DFT results

With rVV10, we obtain for Sr2TeI2 (space group P-3m1, no. 164) (biaxial ε_∥ = -1%, (0001) plane) an E(ε) − E(0) of 0.926 meV/atom and a ⟨σ_∥⟩ (tension positive) of -0.356 GPa.